Simulation summary

compound & symmetry & system & theory & remark & result \\
\hline
Ga3Al2B3P8 & P222 & neutral B-on-Al antisite, 32-atom cell, from the pure elements & r²SCAN & - & formation energy E$_f$ 1.0 eV \\
Rb$_5$AgO$_2$S & P4/mmm, No. 123 & - & GGA-PBEsol & - & volume 31 Å^3/atom \\
NiPt3Ag2Cu2Al8 & Fmm2 & - & EAM (force field) & - & transverse acoustic velocity v$_T$ in polycrystalline form 2.249 km/s; Debye temperature from elastic constants 304.0 K \\
(001)-oriented Ti$_2$NbPt$_3$ surface & Imma, No. 74 & slab thickness = 11.8 Å & r²SCAN & - & calculated band gap E$_g$ 0.0 eV \\
Mg$_2$Cd$_3$S$_4$Se & R3m, No. 160 & manganese-on-cadmium substitution (site 3 of 3), doped with 16.7% manganese & r²SCAN & - & calculated largest gap near E$_F$ 1.374 eV; calculated HOMO-LUMO energy gap ΔE$_{HL}$ 1.374 eV \\
Mg$_8$In & I4/mmm, No. 139 & - & OFR2 & - & DOS within ~0.4 eV of E$_F$ 0.397 states/eV per atom \\
(010)-oriented LiSrAs surface & Pnma, No. 62 & slab thickness = 9.0 Å & GW (G₀W₀@r2SCAN) & - & calculated band gap E$_g$ 2.0 eV \\
zinc aluminum telluride & P-42m, No. 111 & indium-on-zinc substitution, 1 of 4 replaced & GGA-PBEsol & doubtful: the moment doesn't fit the electron count, so bands are partly filled on this k-mesh & total spin moment per cell 0.808 μ_B; maximum atom-resolved spin moment 0.148 μ_B \\